Formula  Symmetry  System  measured  Theory  Remark  Result
IrAgSn4  P4/mmm, #123  -  -  r²SCAN  -  a-axis length 4.588 Å; lattice constant c 6.657 Å; theoretical density 9.183 g/cm^3; average nearest-neighbor distance 2.800 Å; average bond length from Ag to its 8 closest atoms 2.888 Å
CsKGeCl6  F-43m, #216  -  -  r2SCAN+rVV10  -  cell volume per atom 27.1 Å3/atom
CuZn2AlSe4  I-42m  -  -  GGA-PBEsol  without LO-TO splitting  maximum zone-center phonon frequency (no LO-TO splitting) 345 cm^-1
Mg3CdO4  Cmmm  at 10 GPa  -  r2SCAN+rVV10  -  calculated minimum direct band gap 3.651 eV
Ni5SnSb  P4/mmm, #123  with the lattice vectors of Pt5SnSb  -  r²SCAN  -  resistivity ρ at 300 K 43.1 μΩ-cm
alpha-gallium(III) oxide  -  -  band gap 5.1 eV (α, corundum)  GW (G₀W₀@PBE)  -  calculated band gap 4.52 eV
B3PAsSb  P3m1  -0.75% biaxial strain in the (0001) plane  -  revTPSS  -  calculated minimum direct band gap 1.608 eV
Pb3SnSe3S  Cm, #8  -  -  PET-OMat-S (machine-learned potential)  -  formation energy per atom -0.53 eV atom⁻¹